First-principles data

Q: What does r2SCAN give for ScPd3Ga3 (R-3)?
A: The real part of the dielectric constant at a wavelength of 633 nm is -1.9 and the imaginary part of the relative permittivity at 633 nm is 29.

Q: What does r2SCAN give for La7Sn3C2 (Cmmm)?
A: The mean interband ε″ (800–2500 nm) is 21.